Simulation summary

At the PET-OMat-S (machine-learned potential) level, IrPtNi6Si8 (space group Pm) (-1.2% biaxial strain in the (001) plane) shows a volume of 13 Å³/atom.